Computed values

crystal, symmetry, method, result
tetragonal PdHfSc2, #123, RPA@r2SCAN, formation enthalpy -0.40 eV atom⁻¹
trigonal Cu2InPd3, #164, DFT-HSE06, average DOS within approximately ±0.2 eV of the Fermi level 0.308 states/eV per atom